Computed values

Q: What does DD-RSH-CAM give for triclinic Pb₁₅Tm₈SnSb₈O₄₈ (space group P1, #1) (remark: 4f levels left out)?
A: The theoretical band gap is 4.08 eV.

Q: What does DD-RSH-CAM with spin-orbit coupling give for NaGaP (space group C2/m)?
A: The theoretical band gap is 1.26 eV.

Task: estimate the HSE06 result for Tl3F5 (space group Pnma).
Answer: theoretical band gap 3.08 eV

Task: estimate the HSE06 result for triclinic ZnGa₃ON₃ (space group P1, #1).
Answer: theoretical band gap 2.65 eV

Task: estimate the HSE06 result for As2SeS2 (space group R-3m).
Answer: theoretical band gap 1.16 eV
When As2SeS2 (amorphous) is measured, the optical gap is 2.1 eV.

Q: What does r²SCAN give for monoclinic Ba₃IrAu (space group P2₁/m, #11)?
A: The theoretical band gap is 0.00 eV.

Task: estimate the r²SCAN result for Sr2CrMoO6 (space group Fm-3m).
Answer: theoretical band gap 0.00 eV

Task: estimate the HSE06 result for trigonal Ag₈Al₇BO₁₆ (space group P3̄m1, #164).
Answer: theoretical band gap 2.61 eV

Task: estimate the HSE06 result for rhombohedral Ca₃Al₂O₆ (space group R3̄, #148).
Answer: theoretical band gap 4.90 eV

Task: estimate the HSE06 result for orthorhombic Ca₃Cu₁₂Sn₁₆VO₄₈ (space group Fmm2, #42).
Answer: theoretical band gap 1.70 eV

Q: What does HSE06 give for orthorhombic KYHgSe₃ (space group Cmcm, #63)?
A: The theoretical band gap is 2.21 eV.

Task: estimate the r²SCAN result for cubic Nb₆InAl (space group Pm3̄, #200).
Answer: theoretical band gap 0.00 eV

Task: estimate the DD-r²SCANH with spin-orbit coupling result for triclinic HfZr₃O₈ (space group P1̄, #2).
Answer: theoretical band gap 6.05 eV

Q: What does PBEsol give for tetragonal ZrCoGa₅ (space group P4/mmm, #123)?
A: The theoretical band gap is 0.00 eV.

Task: estimate the G0W0 with spin-orbit coupling result for CuPt-ordered GaAlAs₂ (space group R3m, #160).
Answer: theoretical band gap 1.89 eV

Task: estimate the HSE06 result for tetragonal CaSiO₃ (space group I4/mcm, #140).
Answer: theoretical band gap 6.05 eV